Task: estimate the r2SCAN result for BaPd3Si2 in C2/m.
Answer: interband ε_2 at 3 eV 7.1 and interband ε_2 at 5 eV 5.5

Task: estimate the r2SCAN result for Ba3Cu3Zn8 in Immm.
Answer: interband ε_2 at 0.5 eV 65, interband ε_2 at 0.75 eV 35, interband ε_2 at 1 eV 26, interband ε_2 at 1.25 eV 24, interband ε_2 at 1.5 eV 19 and interband ε_2 at 2 eV 12

Task: estimate the r2SCAN result for ErCuPb in P63mc.
Answer: interband ε_2 at 0.5 eV 2.5, interband ε_2 at 0.75 eV 3.8, interband ε_2 at 1 eV 19, interband ε_2 at 1.25 eV 17, interband ε_2 at 1.5 eV 16 and interband ε_2 at 2 eV 35

Task: estimate the r2SCAN result for CeZn2 in Imma.
Answer: interband ε_2 at 0.5 eV 62, interband ε_2 at 0.75 eV 52, interband ε_2 at 1 eV 40, interband ε_2 at 1.25 eV 30, interband ε_2 at 1.5 eV 27 and interband ε_2 at 2 eV 19

Q: What does r2SCAN give for Ti2PdAl in Cmmm?
A: The interband ε_2 at 3 eV is 13 and the interband ε_2 at 5 eV is 8.1.

Q: What does r2SCAN give for Mg3IrIn3Ge2 in P-62m?
A: The interband ε_2 at 3 eV is 22 and the interband ε_2 at 5 eV is 6.7.

Q: What does r2SCAN give for TiPdSn in P63/mmc?
A: The interband ε_2 at 0.5 eV is 41, the interband ε_2 at 0.75 eV is 35, the interband ε_2 at 1 eV is 27, the interband ε_2 at 1.25 eV is 24, the interband ε_2 at 1.5 eV is 22 and the interband ε_2 at 2 eV is 17.

Task: estimate the r2SCAN result for LaPd3Ge in Cmcm.
Answer: interband ε_2 at 0.5 eV 46, interband ε_2 at 0.75 eV 34, interband ε_2 at 1 eV 24, interband ε_2 at 1.25 eV 27, interband ε_2 at 1.5 eV 27 and interband ε_2 at 2 eV 16

Task: estimate the r2SCAN result for In5Sn in C2/m.
Answer: interband ε_2 at 0.5 eV 109, interband ε_2 at 0.75 eV 38, interband ε_2 at 1 eV 25, interband ε_2 at 1.25 eV 24, interband ε_2 at 1.5 eV 32 and interband ε_2 at 2 eV 23

Q: What does r2SCAN give for Y2HfN3 in Immm?
A: The interband ε_2 at 0.5 eV is 9.6, the interband ε_2 at 0.75 eV is 4.5, the interband ε_2 at 1 eV is 3.6, the interband ε_2 at 1.25 eV is 1.4, the interband ε_2 at 1.5 eV is 0.76 and the interband ε_2 at 2 eV is 0.32.

Q: What does r2SCAN give for LiCo5S8 in F-43m?
A: The interband ε_2 at 0.5 eV is 23, the interband ε_2 at 0.75 eV is 6.0, the interband ε_2 at 1 eV is 22, the interband ε_2 at 1.25 eV is 15, the interband ε_2 at 1.5 eV is 9.4 and the interband ε_2 at 2 eV is 10.

Task: estimate the r2SCAN result for TiVCrFe in P4mm.
Answer: interband ε_2 at 3 eV 25 and interband ε_2 at 5 eV 9.4

Task: estimate the r2SCAN+rVV10 result for Ag3Sc3TiTe8 in R-3m.
Answer: interband ε_2 at 0.5 eV 5.8, interband ε_2 at 0.75 eV 4.6, interband ε_2 at 1 eV 6.1, interband ε_2 at 1.25 eV 9.8, interband ε_2 at 1.5 eV 10 and interband ε_2 at 2 eV 7.8

Q: What does r2SCAN give for SrPt2In2 in I4/mmm?
A: The interband ε_2 at 0.5 eV is 39, the interband ε_2 at 0.75 eV is 43, the interband ε_2 at 1 eV is 31, the interband ε_2 at 1.25 eV is 18, the interband ε_2 at 1.5 eV is 12 and the interband ε_2 at 2 eV is 8.4.

Task: estimate the r2SCAN+rVV10 result for Ca3Cu2Sn2P4 in P-3m1.
Answer: interband ε_2 at 3 eV 16 and interband ε_2 at 5 eV 8.8

Q: What does r2SCAN give for VH2 in I4/mmm?
A: The interband ε_2 at 3 eV is 8.5 and the interband ε_2 at 5 eV is 5.0.